First-principles data

We ran DFT (r2SCAN) on Li<sub>2</sub>Cu<sub>3</sub> (I4/mmm) and found that its total magnetic moment per atom is 0.00 μB per atom.

When TiNbAlC (P6<sub>3</sub>mc) is calculated with DFT (r2SCAN), the cell volume per atom is 14.2 Å³/atom.

We ran hybrid DFT (HSE06) on Cu<sub>2</sub>Al<sub>2</sub>Te<sub>3</sub>Se (C2) (remark: with a line 92% as strong at 292 cm⁻¹) and found that its position of the strongest IR peak (HSE06) is 330 cm⁻¹.

We ran DFT (r2SCAN) on ThNCl (P4/nmm) and found that its high-frequency dielectric constant is 5.45, its wavenumber of the lowest optical phonon at the Γ point is 93 cm⁻¹, its top of the phonon spectrum at Γ with the LO–TO correction applied is 633 cm⁻¹ and its average frequency ω<sub>avg</sub> of the polar lattice vibrations is 121 cm⁻¹.

When Ho5SiS5 (Cm) is calculated with DFT (r2SCAN) (remark: 4f moments left out), the total magnetic moment per atom is 0.00 μB per atom.

We ran hybrid DFT (HSE06) on CaSb<sub>2</sub>Te<sub>4</sub> (R-3m) and found that its calculated direct band gap is 0.87 eV.

We ran DFT (r2SCAN) on CeAu₂Al₂ (P4/nmm) and found that its ρ is 9.57 g/cm³, its energy above the convex hull of competing phases is -45 meV atom⁻¹, its cohesive energy (E<sub>coh</sub>) is 4.39 eV atom⁻¹ and its density of states at the Fermi energy is 0.55 per eV per atom.

When ZnScGaO<sub>4</sub> (P2/m) is calculated with a symmetry test for piezoelectricity, the maximum electromechanical coupling coefficient k_t² is 0.0 %, the highest longitudinal piezoelectric charge constant is 0.0 pC/N, the unsigned longitudinal piezoelectric modulus d in the c direction is 0.0 pC/N, the piezoelectric coefficient e<sub>33</sub> along the direction of its maximum is 0.00 C/m2, the highest e<sub>31</sub>,f of a substrate-clamped film is 0.00 C/m2 and the piezoelectric voltage coefficient g<sub>33</sub> along the direction of its maximum is 0.0 mV m/N.

When In<sub>2</sub>GeTe (I-42d) is calculated with Boltzmann equation in r2SCAN+rVV10, the highest-to-lowest directional ratio of lattice thermal conductivity κ<sub>l</sub> at 300 K obtained by solving the BTE with r2SCAN force constants is 1.15, the smallest eigenvalue of the κ<sub>L</sub> tensor at 300 K (r2SCAN-BTE) is 4.90 W/mK, the mean phonon Γ/ω (r2SCAN+vdW, 300 K) is 1.0 % and the orientation-averaged phonon thermal conductivity at 300 K from r²SCAN Boltzmann transport calculations is 5.39 W/mK.

We ran optB86b-vdW on lead diselenide (P-3m1) and found that its enthalpy of formation is -0.13 eV atom⁻¹.

When HfGeSe (P4/nmm) is calculated with DFT (r2SCAN), the energy width of the hyperbolic regime is 0.45 eV, the chroma √(a*² + b*²) is 2, the lightness index L* is 70.5, the CIE a* is -2, the b* is -2 and the minimum principal-axis plasma energy ħω_p,min is 1.07 eV.

We ran hybrid DFT (HSE06) on 3R-AgScO<sub>2</sub> (temperature: 300) and found that its highest principal lattice thermal conductivity at 300 K from the Peierls–Boltzmann equation with the HSE06 hybrid functional is 32.86 W/mK, its isotropic average of κ<sub>l</sub> at 300 K in the absence of isotopic disorder (HSE06 Boltzmann transport calculation) is 25.41 W/mK, its Γ<sub>4ph</sub>/Γ<sub>total</sub> of heat-carrying modes (300 K, BTE, HSE06) is 14.8 %, its κ-weighted median phonon MFP (HSE06, BTE, 300 K) is 61.3 nm, its a-axis lattice thermal conductivity at 300 K (BTE, HSE06) is 21.43 W/mK and its bb component of the lattice thermal conductivity tensor at 300 K (BTE with HSE06 force constants) is 21.43 W/mK.

When Ca<sub>5</sub>Pd<sub>6</sub>Ge<sub>6</sub> (Im-3m) is calculated with DFT (r2SCAN), the enthalpy of formation is -0.83 eV atom⁻¹.

We ran r2SCANh on InAl2P3 (Imm2) and found that its static relative permittivity is 10.1.

When Zr<sub>5</sub>N<sub>6</sub> (C2/m) is calculated with DFT (r2SCAN), the ρ<sub>ph</sub>(300 K) along the best-conducting direction (r2SCAN, SOC-corrected where applicable) is 36.92 μΩ cm.

When Sr2NiTaO6 (I4/m) is calculated with DFT (r2SCAN) (remark: the magnetic order is undecided), the total magnetic moment per atom is 0.10 μB per atom.

When the (221) surface of antiperovskite Ce<sub>3</sub>AlN is calculated with DFT (r2SCAN), the surface energy per unit area is 1.21 J/m2.

We ran DFT (r2SCAN) on Mg<sub>2</sub>InN (P-3m1) and found that its enthalpy of formation is -0.47 eV atom⁻¹.

When the (40-41) surface of TiW<sub>3</sub>P<sub>4</sub> (P-6m2) is calculated with DFT (r2SCAN), the surface energy per unit area is 2.34 J/m2.

When beryllium diphosphide (C2/c) is calculated with DD-r2SCANH, the E<sub>g</sub>^dir − E<sub>g</sub> (DD-r2SCANH) is 0.11 eV.

We ran fully quasi-harmonic phonons in HSE06 (with r2SCAN's k-mesh correction) on SrSmAl3O7 (Cmm2) and found that its mean linear thermal expansivity at T = 300 K from fully quasi-harmonic HSE06 phonons is 7.2 ×10⁻⁶ K⁻¹.

We ran DFT (r2SCAN) on Ba<sub>4</sub>PbBi<sub>3</sub>O<sub>12</sub> (C2/m) and found that its root mean square Fermi velocity is 6.12 10⁵ m/s, its plasma frequency along the a axis is 1.95 eV, its plasma frequency for light polarized along b is 2.21 eV and its ω<sub>p</sub>,c is 2.70 eV.

When Li<sub>2</sub>Ga<sub>2</sub>GeS<sub>6</sub> (Fdd2) is calculated with DD-RSH-CAM with spin-orbit coupling, the calculated band gap is 4.61 eV. Experiment gives Li2Ga2GeS6 (Fdd2) a band gap of 3.51 eV (orthorhombic, 300 K).

When calcium hexafluorotitanate (Fm-3m) is calculated with hybrid DFT (HSE06), the calculated band gap is 7.08 eV.